Calculated properties

Formula & Space group & System & Method & Remark & Result \\
\hline
non-crystalline In–Ga–Zn oxide with [In]:[Ga]:[Zn] = 1:1:2 & - & O atom (neighbours Ga at 1.81 Å (which has 4 O), Ga at 1.99 Å (4 O), In at 2.13 Å (4 O); 2.36 Å from the defect) at an O vacancy with one H 2.2 Å away (charge -1; as H on metal; the missing O was bonded to 2 Ga and 1 Zn; the metals nearest to the vacant site are Ga at 1.6 Å, Zn at 1.7 Å, Ga at 2.7 Å, Zn at 3.1 Å and Zn at 3.2 Å) & HSE06 ΔSCF on r²SCAN geometries & not checked against measurements; a learned potential made the glass; metals trap two of the electrons, and in HSE06 such forms are almost never as stable as charge +1; includes a lasting rearrangement of the glass; without the cell's charged background, about 0.2 eV higher per unit of positive charge & O 1s chemical shift in binding energy, referenced to the average of all O sites in the defect-free film -0.03 eV \\
a-In-Ga-O (cation ratio In:Ga = 1:5) & - & O atom (bonded to 3 Ga; 3.95 Å from the defect) at interstitial H (charge -1; as a hydroxyl; nearest metals In at 2.5 Å, Ga at 2.6 Å, Ga at 2.6 Å, In at 3.0 Å and Ga at 3.2 Å) & HSE06 on r²SCAN geometries & such values missed their lab check; a learned potential made the glass; metals trap two of the electrons, and in HSE06 such forms are almost never as stable as charge +1 & ¹⁷O QCC (C_Q) 5.12 MHz \\
gaseous SnCl3(O2CH) & - & name: trichloro(formato)tin & G0W0@ωB97X-D3(BJ)//ωB97X-D3(BJ) & not checked against measurements & binding energy of the occupied level numbered 14 from the HOMO, degenerate sets counted once 21.9 eV; binding energy of the occupied level numbered 15 from the HOMO, degenerate sets counted once 25.2 eV; binding energy of the occupied level numbered 16 from the HOMO, degenerate sets counted once 25.9 eV; binding energy of the occupied level numbered 17 from the HOMO, degenerate sets counted once 31.9 eV; binding energy of the occupied level numbered 18 from the HOMO, degenerate sets counted once 35.1 eV \\
Al–O bond cleavage in AlCl₂(H₂O)-OAl(OH)₂(H₂O) (a cluster model of Al₂O₃) by HCl in aqueous solution & - & 1 M pre-complexed etchant, +3 explicit H2O, new metal-ligand bond forms first & LC-ωPBE-D3(BJ)/SMD//B3LYP-D4 & this method missed its lab check; includes the metal's uptake of water; the metal may hold too few waters; forms with a further bridge, which can be much lower, were left out & G$_{rel}$ of the reactant complex (RC) at 25 °C, with the infinitely separated reactants set to zero -48.0 kJ mol⁻¹; Gibbs free energy of the first transition state (Al-Cl bond formation and H transfer) relative to the separated reactants at 25 °C -21.3 kJ mol⁻¹; ΔG(INT) relative to isolated reactants (bond unbroken, new metal-bound group other than H₂O, T = 25 °C) -28.7 kJ mol⁻¹; ΔG of TS2 vs. separated reactants (Al–O cleavage, 25 °C) 14.7 kJ mol⁻¹; ΔG of the product complex vs. separated reactants (25 °C) -10.7 kJ mol⁻¹ \\
slab model of the orthorhombic Pca21 Hf$_{0.5}$Zr$_{0.5}$O$_{2}$ (101) surface (free-standing, 8 cation layers) & - & 1 HF adsorbed for every 37 Å² of each face, alternately stacked Hf and Zr planes, polar direction parallel to c & r²SCAN+rVV10 & not checked against measurements; it may have no barrier to the lower form; only metastable & interlayer separation Δz between cation planes 1 and 2 (plane 1 at the positive polar surface) 1.511 Å; interlayer separation Δz between cation planes 2 and 3 (plane 1 at the positive polar surface) 1.942 Å; interlayer separation Δz between cation planes 3 and 4 (plane 1 at the positive polar surface) 1.787 Å; interlayer separation Δz between cation planes 4 and 5 (plane 1 at the positive polar surface) 1.859 Å; interlayer separation Δz between cation planes 5 and 6 (plane 1 at the positive polar surface) 1.833 Å; interlayer separation Δz between cation planes 6 and 7 (plane 1 at the positive polar surface) 1.904 Å \\
HfO2/SiO2 on Si(001) & - & Hf atom (bonded to 6 O at 2.02 to 2.31 Å; 2.2 Å from the defect's centre; 1.3 Å into the amorphous HfO2 from the SiO2/HfO2 interface nearest the channel's upper face) at an O vacancy (charge +2; 0.1 Å into the amorphous HfO2 from the SiO2/HfO2 interface nearest the channel's upper face) in a stack & PBEsol ΔSCF on HSE06 geometries & atoms' shifts narrowly missed their lab check; one small model of the interface; includes a wider rearrangement of the stack; atoms move off their sites; a final state kept from drawing electrons into an empty level; the frozen core made Hf's shifts 21% too large in test molecules & ΔE$_{B}$(Hf 4f) referenced to the average line position inside the a-HfO$_{2}$ layer without the defect 0.29 eV; Hf 4f initial-state shift with respect to the average binding energy in the interior of the amorphous HfO$_{2}$ without the defect 0.19 eV; Hf 4f final-state shift, referenced to the mean peak position in the interior of the pristine amorphous HfO$_{2}$ 0.10 eV \\
metathesis reaction WBr₅ + BCl₃ → WBr₄Cl + BBrCl₂ in the gas phase & - & - & PBE0-D3(BJ)//ωB97X-D3(BJ) & not checked against measurements; strong spin-orbit coupling is left out & relative enthalpy of the transition state at 298 K, doublet path, step 2/2, versus separated reactants 12.1 kJ mol⁻¹ \\
Sc/V co-substituted Pca2₁ ZrO$_{2}$ (Sc on 3.12% of cation sites, V on 3.12% of cation sites) & - & zero external stress, one special quasi-random Zr$_{30}$ScVO$_{64}$ cell, domain-wall-free switching with interchange of the spacer and polar layers & r²SCAN+rVV10 & - & V‡ per cation site 33.91 Å³; computed band gap (at the transition state) 2.45 eV \\
monoclinic HfO$_{2}$ & P2$_{1}$/c & Ti-Sr pair (Ti$_{Hf}$–Sr$_{Hf}$), charge -1, spin 1/2, about C1 symmetry, nucleus: Sr with 7 O at 2.27 to 2.55 Å, part of the defect, 4.45 Å from the atom with the most spin & hybrid DFT (HSE06) & this charge is never the stable one & spin-up minus spin-down electron count in the atom's Voronoi cell 0.008 electrons; s-orbital spin population in the atom's PAW sphere 0.003 electrons; site-projected net spin of p character (PAW sphere) 0.004 electrons; integrated d spin density inside the atomic PAW sphere 0.003 electrons; atomic f spin population ρ$_{f}$ (PAW sphere) 0.001 electrons \\
an intermediate of the gas-phase ligand exchange TaH2F3 + BH3 → TaH3F2 + BH2F & - & singlet, with both the old and the new bonds & ωB97X-D3(BJ) & - & ΔS(298 K, 1 bar) relative to separated reactants -154.0 J/(mol K); d(Ta–B) of the additional bond between the reactants 2.30 Å; Ta-B MBO (additional reactant–reactant bond) 0.38; d(Ta–H) of the additional bond between the reactants 2.04 Å; Ta-H MBO (additional reactant–reactant bond) 0.32; net charge of the first reactant fragment from Hirshfeld population analysis 0.01 e \\
TaN(100) (cubic, clean, distorted) & - & N atom (bonded to 2 C and Zr, and to Ta of the surface; N-C 1.47 Å, N-Zr 2.19 Å, N-surface Ta 2.31 Å) of intact adsorbed ZrCp(NMe2)3, θ = 0.65 nm⁻² & RPBE ΔSCF on r²SCAN+rVV10 geometries & not checked against measurements; the thin slab distorts; the surface is metastable, as it has a lower form; the slab is probably too thin, so it may be 0.4 eV off & core-level N 1s binding-energy shift (relative to N bonded to 2 C and Zr in gaseous ZrCp(NMe2)3, a mean over 3 such atoms, after adding the adsorbate-free surface's work function) 0.03 eV \\
zb-AlN with 8.33% As on the anion sublattice & - & no applied stress or strain, modeled with an Al$_{48}$N$_{44}$As$_{4}$ cell & HSE06 on r²SCAN+rVV10 geometries & not checked against measurements & valence band offset relative to the wurtzite phase (anion-aligned) 0.86 eV; lowest unoccupied level relative to that of the wurtzite phase, aligned at the anions -1.42 eV \\
BN & F-43m & H on N's site, neutral, H relaxed off the site & HSE06 (partly with r²SCAN force constants) + T-matrix & not checked against measurements; from a small supercell, whose images affect the defect strongly; rough, as a distortion around the defect is nearly unstable & lowest resonance frequency of phonon scattering from scattering phase shifts, sharp and broad resonances alike 10 THz \\
α-cristobalite SiO2(101) with 4.9 single silanols per nm² & - & reaction Ga-O-H* + Sn(NMe2)4 → Ga-O-Sn(NMe2)3* + HNMe2 (next cycle's ligand exchange; following O-H* + GaMe3 → O-GaMe2* + CH4 and then O-GaMe2* + H2O → O-GaMe(OH)* + CH4 and then O-GaMe(OH)* + H2O → O-Ga(OH)2* + CH4; the grafted Ga is bonded to one O and one OH of the surface), 1.63 nm² cell & transition-state theory on HSE06-D3(BJ)//r²SCAN+rVV10 & r2SCAN+rVV10 missed its lab check on barriers; a barrierless path may exist; a lower path may exist; the products lie above the transition state; the starting surface has a lower form & common logarithm of the rate coefficient in s⁻¹ for reaction from the adsorbed state at T = 100 °C 8.8; common logarithm of the rate coefficient in s⁻¹ for reaction from the adsorbed state at T = 200 °C 9.7; common logarithm of the rate coefficient in s⁻¹ for reaction from the adsorbed state at T = 300 °C 10.3; common logarithm of the rate coefficient in s⁻¹ for reaction from the adsorbed state at T = 400 °C 10.7 \\
TS4 of Si-N bond breaking in SiF$_{3}$-NHCH$_{3}$ (SiCN cluster model) by HF in water & - & 3 further explicit waters, etchant at 1 mol/L, associative path; at this point: Si-N breaks and 3 H transfers & B3LYP-D4/C-PCM & - & interatomic distance r(Si-N) for the bond to the departing group 2.816 Å; unsigned wavenumber of the imaginary mode 157 1/cm \\
Ru(0001) with no preadsorbed species & - & loss peak (mostly the C-H stretch of CH3 bonded to N; the highest in wavenumber of 3 such) in the infrared difference spectrum (after less before, reacting groups only, field normal to the surface, 20 cm-1 line width) of the step NMe2* + H* → HNMe2 (earlier: HNMe2 dissociates at a bond to H), computational cell 1.0 nm² in area & r²SCAN+rVV10 & not checked against measurements; the product may have lower forms & per-cell reduction in infrared intensity I$_{IR}$, from peak height as a single-line equivalent 50 km/mol \\
amorphous Ga-Zn oxide (Ga:Zn = 1:1) & - & O atom (bonded to 1 Ga and 2 Zn; 3.52 Å from the defect) at an O vacancy (charge 0; the missing O was bonded to 1 Ga and 3 Zn; nearest metals Zn at 1.6 Å, Ga at 1.6 Å, Zn at 1.8 Å, Ga at 3.0 Å and Zn at 3.0 Å) & HSE06 on r²SCAN geometries & such values missed their lab check; a learned potential made the glass & ¹⁷O QCC (C_Q) 4.89 MHz \\
atomic iodine adsorbed on the Si-terminated (110) surface of Mo$_{3}$Si with 7.4 preadsorbed bromine atoms per nm² & - & slab area 1.35 × 10⁻¹⁴ cm² per cell & rev-vdW-DF2 & the layer rearranges into a higher form than its reference, and a lower one may exist & shortest I–Si bond length between adsorbate and surface 2.60 Å; shortest I–Mo bond length between adsorbate and surface 2.89 Å \\
B1 MgO & - & H-Na pair (H$_{i}$–Na$_{Mg}$), charge 0, Cs symmetry, local vibrational mode: the 3rd highest of 3, a bend or wag of H across its bond to O & DFT (r2SCAN) & - & harmonic frequency ω 906 1/cm \\
otherwise chlorine-terminated Ge(001) 2x1 surface & - & reaction Ge2H6(g) → Ge2H5* + H* (dissociative adsorption) at the two atoms of one dimer (bare Ge and bare Ge), slab model with a 2.56 nm² lateral cell & HSE06-D3(BJ)//r²SCAN+rVV10 with a ωB97M-V cluster correction & r2SCAN+rVV10 missed its lab check on barriers & barrier height referenced to the adsorbed state 0.71 eV; TS energy vs. separated reactants -0.20 eV; ΔE‡_rev 1.85 eV \\
RuCp2 on bare Pt(111) & - & coverage 0.94 × 10¹⁴ cm⁻², molecular state & rev-vdW-DF2 & partly dissociated, with a bond stretched by over 18% & shortest bond from adsorbate Ru to surface Pt 2.51 Å \\
a-In-Ga-O (cation ratio In:Ga = 1:1) & - & O atom (bonded to 2 In and 2 Ga; 2.97 Å from the defect) at interstitial H (charge +1; as a hydroxyl; nearest metals Ga at 2.4 Å, Ga at 2.5 Å, In at 2.6 Å, In at 2.6 Å and In at 2.7 Å) & DFT (r2SCAN) & not checked against measurements; a learned potential made the glass; without the cell's charged background, about 0.2 eV higher per unit of positive charge; with the core hole its sign may differ & O 1s BE shift (initial state only) vs. mean O BE of the defect-free film -0.13 eV; O 1s BE shift (initial state only, same atom, defective minus pristine) -0.04 eV \\
wurtzite GaN & P63mc & Mn on Ga's site next to interstitial Be, charge +2, spin 2, about Cs symmetry, nucleus: Mn with 4 N at 1.93 to 2.21 Å, part of the defect and with the most spin & r²SCAN on HSE06 geometries & - & spin-up minus spin-down electron count in the atom's Voronoi cell 3.781 electrons \\
rock salt AlN with Ca on 2.08% of the cation sites and O on 2.08% of the anion sites & - & stress-free, one quasi-random Al47CaN47O cell & DFT (r2SCAN) & the same calculation in r2SCAN+rVV10 missed its lab check & energy relative to the wurtzite phase 352.2 meV per formula unit \\